Computed values

- the reaction H2* → 2 H* on Ru(10-15) precovered with 1.2 cymene per nm², 1.69 nm² cell, cymene: p-cymene: harmonic transition-state theory on r2SCAN+rVV10//rev-vdW-DF2 (remark: the same calculation in rev-vdW-DF2 missed its lab check on clean surfaces' barriers) log10 of the backward rate constant in s⁻¹ (300 °C, per site at unit coverages) 3.6, log10 of the reaction probability per collision from the gas (300 °C, if the layer doesn't block it) 0.0
- hexagonal La2O3 [P-3m1], Sr on La's site next to interstitial H, charge -1, spin 1/2, about Cs symmetry, nucleus: O with 3 La at 2.32 to 2.34 Å, 1 H at 2.47 Å and 1 Sr at 2.58 Å, 2.47 Å from the atom with the most spin: r2SCAN on HSE06 geometries (remark: this charge is never the stable one) quadrupole coupling eQVzz/h of ¹⁷O -0.72 MHz, net spin on the atom (in its Voronoi cell) 0.061 electrons
- Hf0.5Zr0.5O2 in the polar orthorhombic Pca2_1 phase, (101) film with εxx = εyy = -2% in the film plane, one Hf16Zr16O64 SQS supercell, homogeneous reversal, former spacer layers carrying the polarization afterwards and former polar layers acting as spacers: HSE06 on r2SCAN+rVV10 geometries theoretical band gap (at the transition state) 5.95 eV
- the gas-phase ligand exchange WH3Cl2 + AlH3 → WH4Cl + AlH2Cl: ωB97X-D3(BJ) transition-state entropy at 298 K and 1 bar (relative to the separated reactants, doublet path, step 1 of 2) -163.5 J/(mol K), zero-point contribution to the transition-state enthalpy (relative to the separated reactants, doublet path, step 1 of 2) 15.9 kJ/mol
- sapphire (Al2O3), oxygen-site chlorine paired with an aluminum vacancy, most favourable atomic arrangement for each defect charge: HSE06 (remark: not checked against measurements) relaxation volume (charge -1, Fermi level at the valence band top) 9.9 Å³, relaxation volume (charge -1, Fermi level at the conduction band bottom) 1.7 Å³
- Ga dangling bond (backed by two As and one O) with Ge in place of the Ga near the interface of Al2O3 on cation-terminated In0.5Ga0.5As(001), depth 0.3 Å in In0.5Ga0.5As from interface 2, between its lower cation-terminated (001) face and Al2O3: HSE06 (remark: one site in one model) net spin moment (charge state -1) 1 μB, length of the Ge atom's shortest bond, to As (charge state -1) 2.513 Å, intrinsic atomic orbital (IAO) charge of the Ge atom (charge state -1) 0.07 e, largest Hirshfeld spin of one atom, on Ge (charge state -1) 0.51 μB
- (100) surface of HfF4 with one extra HfF4 unit, reaction Hf* + 4 F* + 4 HBr(g) → HfBr4(g) + 4 HF(g) at the added Hf atom (originally bonded to 6 F), cell area 1.52 nm²: RPBE//r2SCAN+rVV10 (remark: r2SCAN+rVV10 missed its lab check on which materials etch) overall reaction energy per atom removed 0.81 eV
- the aqueous cleavage of the Si-O bond of Si(OH)3-OH by water (helped by HF), 3 further explicit waters, etchant at 1 mol/L, associative path: PBE0-D3(BJ)/SMD//B3LYP-D4 (remark: this method missed its lab check) Gibbs energy of the reactant complex relative to the separated reactants (25 °C) 13.8 kJ/mol, Gibbs energy of the first transition state relative to the separated reactants (Si-O forms, 25 °C) 67.6 kJ/mol, Gibbs energy of the first intermediate relative to the separated reactants (adduct, 25 °C) 64.2 kJ/mol, Gibbs energy of the second intermediate relative to the separated reactants (adduct, 25 °C) 78.5 kJ/mol, Gibbs energy of the third intermediate relative to the separated reactants (adduct, 25 °C) 63.9 kJ/mol, Gibbs energy of the product complex relative to the separated reactants (25 °C) 15.9 kJ/mol
- zircon-type ZrSiO4, arsenic interstitial: HSE06 (remark: a lower state may be missing; this method missed its lab check) highest stable charge 5 e, lowest stable charge -3 e
- bare beta-Mo2N(001), etch step *NH + HF(g) → F (on 1 Mo) + *NH-H (HF splitting its H-F bond; once the site has reacted with 1 HF), cell area 1.44 nm²: RPBE//r2SCAN+rVV10 (remark: not checked against measurements; its electronic state is in doubt; r2SCAN+rVV10's magnetism here may be an artefact; the surface is metastable, as it has a lower form) adsorption energy before reaction (negative if bound) -0.34 eV, reaction energy (from the separated reactants to the product) -1.08 eV
- GaP(110), otherwise clean, reaction AsH3(g) + Cl* → AsH2* + HCl(g) (exchange with a surface group; the molecule's H atom bonds to the surface group's Cl atom, and the rest of the molecule stays on the surface) at a surface Ga atom, one P neighbour carrying H, 1.25 nm² slab cell: HSE06-D3(BJ)//r2SCAN+rVV10 (remark: its k-points omit Γ, so the gap may be too wide) theoretical gap of the thin slab with its surface states (before the step) 2.39 eV, highest occupied level of the slab (before the step, relative to vacuum) -6.27 eV, lowest unoccupied level of the slab (before the step, relative to vacuum) -3.87 eV, theoretical gap of the thin slab with its surface states (at the transition state) 2.36 eV, theoretical gap of the thin slab with its surface states (after the step, with any gaseous product gone) 2.22 eV, highest occupied level of the slab (after the step, with any gaseous product gone, relative to vacuum) -5.98 eV
- α-quartz SiO2 [P3_221], silicon-site zirconium paired with interstitial oxygen, net magnetization 2 μB (q = +2), 1 μB (q = +1): r2SCAN (remark: it has rearranged away from the named sites; from an extrapolated curve; such values missed their lab check) relaxation energy (charge +2, from the geometry of charge +1) 1.74 eV
- CH3C(CH3)NCHCH2 surface species on a Ni2Al3(10-11) slab with aluminum termination: r2SCAN+rVV10//rev-vdW-DF2 (remark: the same calculation in rev-vdW-DF2 missed its lab check on binding energies) harmonic free energy of adsorption at 10 Pa (200 °C) -1.47 eV, harmonic free energy of adsorption at 10 Pa (300 °C) -1.15 eV, harmonic free energy of adsorption at 10 Pa (400 °C) -0.82 eV
- bare monoclinic HfO2(-111), surface O atom (bonded to 2 Hf, and to Ti of the adsorbate; 0.2 Å above the adsorbate-free surface's top heavy atom) beside reacted TiI4 (split into I3Ti (on Hf and O) and I (on Hf)), coverage 0.76 per nm²: HSE06 ΔSCF on r2SCAN+rVV10 geometries (remark: its lab check passed, but had no case like this; other products may be lower) core-level O 1s binding energy (from the vacuum level of the adsorbate-free surface, calibrated to one measured line) 536.18 eV, core-level O 1s binding-energy shift (relative to the substrate's own line) 0.69 eV
- single Rh atom adsorbed on clean GaAs(110): rev-vdW-DF2 (remark: the same calculation in r2SCAN+rVV10 missed its lab check on barriers; it lies within the top layers, so is no ordinary adatom; the saddle lies beneath the surface) hopping diffusion barrier in the second easiest direction 1.066 eV
- wurtzite AlN, aluminum-site zinc paired with a hydrogen interstitial, net magnetization 1 μB (q = -1), 0 μB (q = -2): DD-r2SCAN (remark: one charge is never the lowest (negative U); the pair isn't bound at some charges; from an extrapolated curve; such barriers missed their lab check, and real ones can be far lower) classical capture barrier from the configuration-coordinate curves (hole capture at charge -2) 1.45 eV